Calculated properties

## Ga4Al2P5Sb (Cm), +0.8% biaxial strain in the (010) plane
DFT-PBEsol results
maximum first-shell P–neighbour separation r_max: 2.431 Å
lattice strain perpendicular to the (010) planes: -0.443 %